DFT results

The adsorbed product of the step N-H* + HfCl4 → N-HfCl3* + HCl on NH$_2$-functionalized α-cristobalite SiO$_2$(101) (4.9 groups/nm²) (adsorbed at an areal density of 0.61/nm²) was studied in r2SCAN on r2SCAN+rVV10 geometries (remark: one of several forms of this termination; the surface is metastable, as it has a lower form; the product may have lower forms), where its adsorbate-induced vacuum level shift relative to the adsorbate-free surface equals 1.56 eV.